Calculated properties

- Al3 Cu2 Ir1 in Cmmm: r2SCAN volume 13.1 A^3/atom
- Co2 Si2 Zr1 in I4/mmm: PBE volume 13.5 A^3/atom